Simulation summary

germanium impurity at the (112̄1)[11̄00] symmetric tilt boundary in hexagonal close-packed ruthenium, substituting for Ru 3.2 Å from the boundary plane, one solute atom per 0.84 nm²
functional: r2SCAN
remark: this method missed its lab check
solute binding energy relative to a substitutional site in bulk Ru, negative if bound: -0.07 eV

germanium at the coincidence-lattice interface of ruthenium (0001) with the titanium-terminated (111) face of TiN, one solute atom per 1.01 nm², matched at 16:13 surface cells, rotated by 13.9°, TiN strained by 0.3% and 0.3%
functional: PBEsol
remark: not checked against measurements; an idealized interface, with no sites tried inside the TiN
E_seg at the most favorable segregation site, relative to a substitutional site in bulk Ru (negative if bound): -0.72 eV